near-interface V_O, a-Al2O3 on bixbyite In2O3(001), d_int = 0.1 Å (in a-Al2O3, from interface #1); r²SCAN (remark: one site in one model; shallow levels aren't counted; a nearby site is lower; a lower state of another sort isn't counted; a lower structure may be missing); equilibrium charge state at any Fermi energy within the band gap of bixbyite-phase In2O3: 2 e